surface reaction SiF3N(CH3)2_ads → N(CH3)2_ads + SiF3_ads on NbSi2(10-12), Si termination by rev-vdW-DF2 (remark: DFT didn't follow the whole path) -> r(N···Si) of the scissile bond in the transition structure 1.87 Å, magnitude of the TS imaginary frequency with the slab atoms held fixed 68 cm^-1, Bader charge on the adsorbate in the transition state (net) -0.32 e, ZPE difference between transition state and initial state -0.02 eV
Janus 2H WSSe monolayer (no substrate) with substitutional F_Se by rev-vdW-DF2 (remark: not checked against measurements) -> neutral-state formation energy with gaseous F2 and solid selenium as the reference phases -0.63 eV
addition OsO4(g) + CH4(g) → OsO2(CH3O)(OH)(g) by PW6B95-D3(BJ)//ωB97X-D3(BJ) (remark: not checked against measurements) -> ΔH‡(298 K) relative to separated reactants on the singlet surface 173.7 kJ mol⁻¹
originally adsorbate-free β-Si3N4(10-10) with 4.5 × 10¹⁴ N atoms/cm² each replaced by 3 F, removal of one surface atom as SiF4(g), surface area of 1.32 nm² per cell by RPBE//r2SCAN+rVV10 (remark: not checked against measurements; a rebuilt layer, which a real surface needn't reach; an upper bound) -> energy required for removal at the least strongly held site found, any ligands being taken from the surface 4.49 eV